crystal	system	theory	remark	result
atomic hydrogen adsorbed on the Al-terminated (110) surface of Al3Ti with 3.6 preadsorbed CH3CH(CH3)O per nm²	1.4 nm² cell	r²SCAN+rVV10//rev-vdW-DF2	the same calculation in rev-vdW-DF2 missed its lab check on clean surfaces	formation energy (against H2(g)) -0.38 eV; change in adsorption energy from the clean surface (positive if weaker) -0.20 eV
an O vacancy near the interface of ZrO2/SiO2 on Si(001)	2.7 Å into the amorphous SiO2 from interface 3, the second interface of SiO2 with ZrO2, at a site bonded to 1 Si + 1 Zr, Fermi level at the VBM of Si, against O2 molecules	HSE06	one site in one model; includes a wider rearrangement of the stack; not checked against measurements	formation energy (charge +2) 5.41 eV
CHN(CH)CH2CHN on Co/Si-terminated CoSi2(110)	-	r²SCAN+rVV10//rev-vdW-DF2	the same calculation in rev-vdW-DF2 missed its lab check	formation energy (against CH4(g), NH3(g) and H2(g)) 5.68 eV
Al vacancy close to the SiO2/Al0.25Ga0.75N interface for the two polar orientations of Al0.25Ga0.75N	5.8 Å into the Al0.25Ga0.75N from interface 1, the metal face, (0001), of Al0.25Ga0.75N against SiO2, at a site bonded to 4 N, Fermi level at the VBM of Al0.25Ga0.75N, against fcc Al	r2SCAN	one site in one model; not converged with the cell's size; an unsure charge correction; not checked against measurements	formation energy (charge -3) 13.65 eV
surface-bound cyclo-C(CH3)(SiI)CHCHCHCH on Si-terminated, (210)-oriented HfSi (unit cell with b < c < a)	-	r²SCAN+rVV10//rev-vdW-DF2	the same calculation in rev-vdW-DF2 missed its lab check; some starts fell apart, so it may be short-lived	formation energy (against CH4(g), SiH4(g), HI(g) and H2(g)) 4.54 eV
atomic N adsorbed on Si-terminated TaSi2(10-12) precovered with 7.9 Si per nm²	1.53 nm² cell	RPBE//rev-vdW-DF2	the same calculation in rev-vdW-DF2 missed its lab check on clean surfaces; the surface itself rearranges	formation energy (against NH3(g) and H2(g)) 0.28 eV; change in adsorption energy from the clean surface (positive if weaker) 0.35 eV
interstitial-type O defect near the boundary of non-crystalline HfO2 on non-crystalline InGa3Zn2O8	0.3 Å into the amorphous InGa3Zn2O8 from interface 1, bonded to 1 O + 2 Zn at charge +1, bonded to 2 Hf + 2 Zn at charge -2, Fermi level at the VBM of amorphous InGa3Zn2O8, against O2 molecules	HSE06	one site in one model; not checked against measurements	formation energy (charge 0) 0.75 eV
atomic Al adsorbed on Al/Rh-terminated RhAl(110) precovered with 5.9 P per nm²	1.01 nm² cell	rev-vdW-DF2	this method missed its lab check on clean surfaces; the surface itself rearranges	formation energy (against Al(s)) -0.74 eV; change in adsorption energy from the clean surface (positive if weaker) -0.14 eV